Compound, Case, Functional, Remark, Quadrupole coupling C_Q of ¹⁷O [MHz], Field-gradient asymmetry η
non-crystalline InGaZnO4 formed by cooling at 270 kelvin per picosecond, "O atom (of a hydroxyl; neighbours Ga at 1.89 Å (which has 5 O), In at 2.27 Å (6 O), Ga at 2.31 Å (5 O); H at 1.002 Å; 1.0 Å from the defect) at interstitial H (charge +1; as a hydroxyl; nearest metals Ga at 2.5 Å, Ga at 2.6 Å, Ga at 2.7 Å, In at 2.8 Å and Zn at 2.8 Å)", LAK on r²SCAN geometries, such values missed their lab check; a learned potential made the glass, -5.22, 0.66